compound & space group & theory & remark & bulk elastic modulus [GPa] & measured \\
\hline
CaAl2Se4 & I422 & PET-OMat-S+D3(BJ) (machine-learned potential) & - & 38 & - \\
Cs$_{3}$Bi$_{3}$Se$_{5}$S & Cm & PET-OMAD-S (machine-learned potential) & - & 33 & - \\
Hg$_{4}$CdSSe$_{4}$ & Imm2 & PBEsol & - & 53 & - \\
KAg$_{3}$HfSe$_{4}$ & P$\bar{4}$3m & PBEsol & - & 35 & - \\
CuGeAsSe & R3m & PET-MAD-S 1.6 (machine-learned potential) & - & 66 & - \\
MgCuIn & F$\bar{4}$3m & PBEsol & - & 64 & - \\
SrAlGaTe4 & I222 & SevenNet-0 (machine-learned potential) & - & 24 & - \\
PtO & P4$_{2}$/mmc & r2SCAN & - & 212 & - \\
Ag$_{2}$Ni$_{3}$In & R$\bar{3}$m & PET-OMat-S (machine-learned potential) & - & 116 & - \\
LaZnSn$_{2}$ & P4/nmm & HSE06 & - & 59 & - \\
Ba$_{2}$SrMgS$_{4}$ & Cmmm & PET-OMat-S (machine-learned potential) & - & 38 & - \\
CoNi$_{4}$ & Immm & MEAM (force field) & - & 197 & - \\
zinc-blende AlAs & F-43m & PET-OMAD-S (machine-learned potential) & - & 67 & bulk modulus 75.3 GPa \\
Pb$_{2}$MgSnSe$_{4}$ & P2/m & PBEsol & - & 56 & - \\
Ca$_{2}$CdI$_{6}$ & P$\bar{3}$1m & LDA & - & 16 & - \\
Ba4In2AlGaO10 & Imm2 & PBEsol & - & 110 & - \\
YNi$_{2}$Zn & R$\bar{3}$m & SevenNet-l3i5 (machine-learned potential) & - & 101 & - \\
thortveitite (Sc$_{2}$Si$_{2}$O$_{7}$) & C2/m & r2SCAN & - & 172 & - \\
BeZn$_{2}$S$_{3}$ & Imm2 & vdW-DF3-opt2 & - & 81 & - \\
Cs$_{3}$TaSe$_{2}$Po$_{2}$ & Fmm2 & PET-MAD-S 1.6 (machine-learned potential) & - & 13 & - \\
PdGa$_{2}$ & I4/mcm & HSE06 & - & 106 & - \\
Al$_{4}$P$_{2}$AsSb & I$\bar{4}$2m & GFN1-xTB (tight binding) & - & 70 & - \\
Al$_{2}$Ga$_{3}$Sb$_{2}$As$_{3}$ & Cm & PET-OMAD-S (machine-learned potential) & - & 58 & - \\
Nb$_{4}$VW$_{3}$Al$_{4}$ & P2/m & PBEsol & - & 195 & - \\
CaMgIn$_{2}$ & Fm$\bar{3}$m & SOGGA11 & - & 33 & - \\
K2Al2Po3Te & Fmm2 & LDA & - & 24 & - \\
MgZn$_{4}$Te$_{4}$S & I$\bar{4}$ & PBEsol & - & 51 & - \\
ScHf$_{2}$Rh$_{3}$ & P4/mmm & PET-OMAD-S (machine-learned potential) & doubtful: it relaxed to a cell whose proportions differ from the given one's by over 8% & 158 & - \\
Cs$_{2}$RbAuC$_{4}$N$_{4}$ & Cc & PBEsol & - & 14 & - \\
Cu2CaSiSe4 & I-42m & PBEsol & - & 56 & - \\
Be2Si2PBi3 & C2 & PET-OMat-S (machine-learned potential) & - & 55 & - \\
TaTiN & P$\bar{3}$m1 & PBEsol & - & 242 & - \\